Calculated properties

Q: What does DFT (r2SCAN) give for the (100) surface of monoclinic RhNiY3 (P21/m) (slab: large)?
A: The adsorption energy of H by r2SCAN is -0.86 eV.

Task: estimate the DFT (r2SCAN) result for the (0001) surface of rhombohedral Sb2Te3.
Answer: adsorption energy of H by r2SCAN 1.175 eV, adsorption energy of CO by r2SCAN -0.03 eV and adsorption energy of H less that of CO by r2SCAN 1.20 eV

Task: estimate the DFT (r2SCAN) result for the (10-11) surface of rhombohedral Co3MnSi4 (R3).
Answer: adsorption energy of H by r2SCAN -0.47 eV, adsorption energy of S by r2SCAN -1.28 eV and adsorption energy of H less that of S by r2SCAN 0.82 eV

Task: estimate the DFT (r2SCAN) result for the (001) surface of triclinic WCuO4.
Answer: adsorption energy of H by r2SCAN -0.93 eV

Q: What does DFT (r2SCAN) give for the (111) surface of L12 Ir3Ta?
A: The adsorption energy of H by r2SCAN is -0.87 eV, the adsorption energy of OH by r2SCAN is -0.897 eV and the adsorption energy of H less that of OH by r2SCAN is 0.03 eV.

Q: What does DFT (r2SCAN) give for the (001) surface of tetragonal Pd5CaGe2 (I4/mmm) (slab: large)?
A: The adsorption energy of H by r2SCAN is -0.14 eV, the adsorption energy of S by r2SCAN is -0.052 eV and the adsorption energy of H less that of S by r2SCAN is -0.09 eV.

Task: estimate the DFT (r2SCAN) result for the (111) surface of tetragonal Ga2AuTi (P4/mmm) (slab: large).
Answer: adsorption energy of H by r2SCAN -0.171 eV

Task: estimate the DFT (r2SCAN) result for the (001) surface of monoclinic TaZrSe4 (P2/m).
Answer: adsorption energy of H by r2SCAN 0.75 eV, adsorption energy of OH by r2SCAN 1.457 eV and adsorption energy of H less that of OH by r2SCAN -0.70 eV

Task: estimate the DFT (r2SCAN) result for the (001) surface of monoclinic Hf4BN2 (C2/m) (slab: large).
Answer: adsorption energy of H by r2SCAN -1.48 eV, adsorption energy of S by r2SCAN -4.37 eV and adsorption energy of H less that of S by r2SCAN 2.89 eV

Task: estimate the DFT (r2SCAN) result for the (0001) surface of trigonal Zn6RhCa2 (P-3m1) (slab: large).
Answer: adsorption energy of H by r2SCAN -0.30 eV, adsorption energy of CO by r2SCAN -0.538 eV and adsorption energy of H less that of CO by r2SCAN 0.24 eV

Task: estimate the DFT (r2SCAN) result for the (101) surface of orthorhombic Mn2C (Pnnm).
Answer: adsorption energy of H by r2SCAN -0.37 eV, adsorption energy of N by r2SCAN -0.46 eV and adsorption energy of H less that of N by r2SCAN 0.092 eV

Q: What does DFT (r2SCAN) give for rhombohedral OsTa4 (R-3m) (slab: large)?
A: The adsorption energy of H by r2SCAN is -1.091 eV.

Q: What does DFT (r2SCAN) give for the (011) surface of MnP-type CoP?
A: The adsorption energy of H by r2SCAN is -0.21 eV, the adsorption energy of O by r2SCAN is 0.30 eV and the adsorption energy of H less that of O by r2SCAN is -0.51 eV.

Q: What does DFT (r2SCAN) give for the (110) surface of orthorhombic Rh2Ni (Immm)?
A: The adsorption energy of H by r2SCAN is -0.60 eV, the adsorption energy of O by r2SCAN is 0.23 eV and the adsorption energy of H less that of O by r2SCAN is -0.83 eV.

Task: estimate the DFT (r2SCAN) result for the (010) surface of orthorhombic Mn2BaO3 (Immm) (slab: large).
Answer: adsorption energy of H by r2SCAN 0.55 eV

Task: estimate the DFT (r2SCAN) result for the (112) surface of monoclinic Al2V5 (C2/m).
Answer: adsorption energy of H by r2SCAN -1.18 eV, adsorption energy of Cl by r2SCAN -2.59 eV and adsorption energy of H less that of Cl by r2SCAN 1.41 eV

Q: What does DFT (r2SCAN) give for the (100) surface of tetragonal Co4TiGe3 (P4/mmm) (slab: large)?
A: The adsorption energy of H by r2SCAN is -0.88 eV, the adsorption energy of O by r2SCAN is -1.81 eV and the adsorption energy of H less that of O by r2SCAN is 0.93 eV.

Q: What does DFT (r2SCAN) give for the (100) surface of cubic ordered Hf0.25Zr0.75C (Pm-3m) (slab: large)?
A: The adsorption energy of H by r2SCAN is -0.62 eV, the adsorption energy of OH by r2SCAN is -0.191 eV and the adsorption energy of H less that of OH by r2SCAN is -0.43 eV.

Task: estimate the DFT (r2SCAN) result for the (210) surface of orthorhombic PtTiSi (Pnma).
Answer: adsorption energy of H by r2SCAN -0.54 eV, adsorption energy of N by r2SCAN -1.91 eV and adsorption energy of H less that of N by r2SCAN 1.366 eV

Task: estimate the DFT (r2SCAN) result for the (101) surface of orthorhombic MnYSi (Pnma).
Answer: adsorption energy of H by r2SCAN -1.09 eV, adsorption energy of N by r2SCAN -2.06 eV and adsorption energy of H less that of N by r2SCAN 0.96 eV

Task: estimate the DFT (r2SCAN) result for the (001) surface of PrCo2P2 (I4/mmm).
Answer: adsorption energy of H by r2SCAN -0.66 eV

Q: What does DFT (r2SCAN) give for the (110) surface of orthorhombic AuCs4 (Cmmm)?
A: The adsorption energy of H by r2SCAN is -0.179 eV, the adsorption energy of CO by r2SCAN is -0.39 eV and the adsorption energy of H less that of CO by r2SCAN is 0.21 eV.

Q: What does DFT (r2SCAN) give for the (001) surface of tetragonal W2ThSi2C (P4/mmm) (slab: large)?
A: The adsorption energy of H by r2SCAN is -0.41 eV.

Task: estimate the DFT (r2SCAN) result for the (201) surface of orthorhombic ordered Cu2Te0.5Se2.5 (Pmmn).
Answer: adsorption energy of H by r2SCAN -0.12 eV, adsorption energy of CO by r2SCAN -0.58 eV and adsorption energy of H less that of CO by r2SCAN 0.46 eV

Task: estimate the DFT (r2SCAN) result for the (10-12) surface of hexagonal SnAgPr (P63mc).
Answer: adsorption energy of H by r2SCAN -0.85 eV, adsorption energy of Cl by r2SCAN -2.87 eV and adsorption energy of H less that of Cl by r2SCAN 2.03 eV

Q: What does DFT (r2SCAN) give for the (001) surface of tetragonal Co2BaGe2 (I4/mmm)?
A: The adsorption energy of H by r2SCAN is -0.12 eV, the adsorption energy of S by r2SCAN is -1.93 eV and the adsorption energy of H less that of S by r2SCAN is 1.81 eV.

Q: What does DFT (r2SCAN) give for CuSbAs2 (P21/c) (slab: large) (remark: +0.27 eV and −0.29 eV on other faces)?
A: The adsorption energy of H by r2SCAN is -0.49 eV.

Q: What does DFT (r2SCAN) give for the (001) surface of Ta5GeB2 (I4/mcm)?
A: The adsorption energy of H by r2SCAN is -1.31 eV, the adsorption energy of OH by r2SCAN is -2.652 eV and the adsorption energy of H less that of OH by r2SCAN is 1.34 eV.

Q: What does DFT (r2SCAN) give for tetragonal Sn3NiBa (I4mm)?
A: The adsorption energy of H by r2SCAN is -0.27 eV, the adsorption energy of CO by r2SCAN is -1.71 eV and the adsorption energy of H less that of CO by r2SCAN is 1.44 eV.

Q: What does DFT (r2SCAN) give for the (31-1) surface of monoclinic Pt5Rh2 (C2/m)?
A: The adsorption energy of H by r2SCAN is -0.595 eV, the adsorption energy of CO by r2SCAN is -2.08 eV and the adsorption energy of H less that of CO by r2SCAN is 1.48 eV.

Q: What does DFT (r2SCAN) give for rhombohedral PtRh (R-3m)?
A: The adsorption energy of H by r2SCAN is -0.582 eV and the adsorption energy of H less that of CO by r2SCAN is 1.47 eV.

Task: estimate the DFT (r2SCAN) result for the (11-2) surface of Ta6C5 (C2/m).
Answer: adsorption energy of H by r2SCAN -0.425 eV